Computed values

| compound | space group | system | theory | strain energy [meV/atom] | direction-averaged in-plane stress σ$_{ip}$ (positive for tension) [GPa] |
|---|---|---|---|---|---|
| Co2NiSi6 | I4/mmm | +2% biaxial strain in the (100) plane | GFN1-xTB (tight binding) | 5.168 | 2.879 |